Computed values

Q: What does r2SCAN shifted to the HSE06 gap give for MoLaO₄Br (Pc, no. 7)?
A: The direct absorption onset at α = 1 μm⁻¹ is 3.74 eV, the calculated absorption edge offset above Eg is 0.63 eV, the direct absorption onset at α = 10 μm⁻¹ is 4.56 eV, the optical absorption coefficient for vertical transitions at a wavelength of 589 nm is 0.00 per μm and the η_max of an ideal 0.5 μm thick solar cell (direct transitions only) is 0.8 %.

Task: estimate the r2SCAN shifted to the HSE06 gap result for TlAsClF₃ (P-1, no. 2).
Answer: direct absorption onset at α = 1 μm⁻¹ 5.10 eV, calculated absorption edge offset above Eg 0.23 eV, direct absorption onset at α = 10 μm⁻¹ 5.35 eV, optical absorption coefficient for vertical transitions at a wavelength of 589 nm 0.00 per μm and η_max of an ideal 0.5 μm thick solar cell (direct transitions only) 0.0 %

Q: What does r2SCAN shifted to the HSE06 gap give for delafossite CuSmO₂ (remark: 4f levels left out)?
A: The direct absorption onset at α = 1 μm⁻¹ is 3.89 eV, the calculated absorption edge offset above Eg is 0.09 eV, the direct absorption onset at α = 10 μm⁻¹ is 4.00 eV, the optical absorption coefficient for vertical transitions at a wavelength of 589 nm is 0.00 per μm and the η_max of an ideal 0.5 μm thick solar cell (direct transitions only) is 0.1 %.

Q: What does r2SCAN+rVV10 shifted to the HSE06 gap give for Pu₂AgTlCl₈ (P2/m, no. 10)?
A: The direct absorption onset at α = 1 μm⁻¹ is 3.67 eV, the calculated absorption edge offset above Eg is 0.28 eV, the direct absorption onset at α = 10 μm⁻¹ is 5.85 eV, the optical absorption coefficient for vertical transitions at a wavelength of 589 nm is 0.00 per μm and the η_max of an ideal 0.5 μm thick solar cell (direct transitions only) is 0.4 %.

Task: estimate the r2SCAN+rVV10 shifted to the HSE06 gap result for AlCl₄ (P-1, no. 2).
Answer: direct absorption onset at α = 1 μm⁻¹ 5.44 eV, calculated absorption edge offset above Eg 0.94 eV, direct absorption onset at α = 10 μm⁻¹ 5.51 eV, optical absorption coefficient for vertical transitions at a wavelength of 589 nm 0.00 per μm and η_max of an ideal 0.5 μm thick solar cell (direct transitions only) 0.0 %

Task: estimate the r2SCAN+rVV10 shifted to the HSE06 gap result for C₆H₁₆N₆NiS₂ (P-1, no. 2).
Answer: direct absorption onset at α = 1 μm⁻¹ 3.62 eV, calculated absorption edge offset above Eg 0.17 eV, direct absorption onset at α = 10 μm⁻¹ 5.25 eV, optical absorption coefficient for vertical transitions at a wavelength of 589 nm 0.00 per μm and η_max of an ideal 0.5 μm thick solar cell (direct transitions only) 0.7 %

Q: What does r2SCAN+U shifted to the HSE06 gap give for CrGaTeO₆ (P4₂nm, no. 102)?
A: The direct absorption onset at α = 1 μm⁻¹ is 4.27 eV, the calculated absorption edge offset above Eg is 0.70 eV, the direct absorption onset at α = 10 μm⁻¹ is 5.05 eV, the optical absorption coefficient for vertical transitions at a wavelength of 589 nm is 0.00 per μm and the η_max of an ideal 0.5 μm thick solar cell (direct transitions only) is 0.0 %.

Task: estimate the r2SCAN shifted to the HSE06 gap result for SrCd2F6 (P-31m).
Answer: direct absorption onset at α = 1 μm⁻¹ 6.84 eV, calculated absorption edge offset above Eg 0.68 eV, direct absorption onset at α = 10 μm⁻¹ 7.53 eV, optical absorption coefficient for vertical transitions at a wavelength of 589 nm 0.00 per μm and η_max of an ideal 0.5 μm thick solar cell (direct transitions only) 0.0 %

Q: What does r2SCAN shifted to the HSE06 gap give for SmCN₂Cl (P2₁/m, no. 11) (remark: 4f levels left out)?
A: The direct absorption onset at α = 1 μm⁻¹ is 4.90 eV, the calculated absorption edge offset above Eg is 0.34 eV, the direct absorption onset at α = 10 μm⁻¹ is 5.02 eV, the optical absorption coefficient for vertical transitions at a wavelength of 589 nm is 0.00 per μm and the η_max of an ideal 0.5 μm thick solar cell (direct transitions only) is 0.0 %.

Task: estimate the r2SCAN+rVV10 shifted to the HSE06 gap result for C₄H₁₀N₁₂O₂ (Cc, no. 9).
Answer: direct absorption onset at α = 1 μm⁻¹ 4.09 eV, calculated absorption edge offset above Eg 0.15 eV, direct absorption onset at α = 10 μm⁻¹ 4.09 eV, optical absorption coefficient for vertical transitions at a wavelength of 589 nm 0.00 per μm and η_max of an ideal 0.5 μm thick solar cell (direct transitions only) 0.0 %

Task: estimate the r2SCAN+U+rVV10 shifted to the HSE06 gap result for NiSeO₃ (C2/m, no. 12).
Answer: direct absorption onset at α = 1 μm⁻¹ 4.15 eV, calculated absorption edge offset above Eg 0.05 eV, direct absorption onset at α = 10 μm⁻¹ 4.76 eV, optical absorption coefficient for vertical transitions at a wavelength of 589 nm 0.00 per μm and η_max of an ideal 0.5 μm thick solar cell (direct transitions only) 0.0 %

Task: estimate the r2SCAN shifted to the HSE06 gap result for rhombohedral AlLaO₃.
Answer: direct absorption onset at α = 1 μm⁻¹ 5.81 eV, calculated absorption edge offset above Eg 0.50 eV, direct absorption onset at α = 10 μm⁻¹ 6.16 eV, optical absorption coefficient for vertical transitions at a wavelength of 589 nm 0.00 per μm and η_max of an ideal 0.5 μm thick solar cell (direct transitions only) 0.0 %

Q: What does r2SCAN+rVV10 shifted to the HSE06 gap give for C₆H₆F₄N₄O₈ (P2₁/c, no. 14)?
A: The direct absorption onset at α = 1 μm⁻¹ is 5.89 eV, the calculated absorption edge offset above Eg is 0.01 eV, the direct absorption onset at α = 10 μm⁻¹ is 5.94 eV, the optical absorption coefficient for vertical transitions at a wavelength of 589 nm is 0.00 per μm and the η_max of an ideal 0.5 μm thick solar cell (direct transitions only) is 0.0 %.

Task: estimate the r2SCAN+rVV10 shifted to the HSE06 gap result for HoBr₂Cl (C2/m, no. 12) (remark: 4f levels left out).
Answer: direct absorption onset at α = 1 μm⁻¹ 5.39 eV, calculated absorption edge offset above Eg 0.31 eV, direct absorption onset at α = 10 μm⁻¹ 5.63 eV, optical absorption coefficient for vertical transitions at a wavelength of 589 nm 0.00 per μm and η_max of an ideal 0.5 μm thick solar cell (direct transitions only) 0.0 %

Task: estimate the r2SCAN shifted to the HSE06 gap result for PuErNa₂O₆ (R-3, no. 148) (remark: 4f levels left out).
Answer: direct absorption onset at α = 1 μm⁻¹ 3.29 eV, calculated absorption edge offset above Eg 0.06 eV, direct absorption onset at α = 10 μm⁻¹ 3.39 eV, optical absorption coefficient for vertical transitions at a wavelength of 589 nm 0.00 per μm and η_max of an ideal 0.5 μm thick solar cell (direct transitions only) 2.3 %

Task: estimate the r2SCAN+rVV10 shifted to the HSE06 gap result for Ga₂KCsCl₈ (R-3, no. 148).
Answer: direct absorption onset at α = 1 μm⁻¹ 6.27 eV, calculated absorption edge offset above Eg 0.04 eV, direct absorption onset at α = 10 μm⁻¹ 6.67 eV, optical absorption coefficient for vertical transitions at a wavelength of 589 nm 0.00 per μm and η_max of an ideal 0.5 μm thick solar cell (direct transitions only) 0.0 %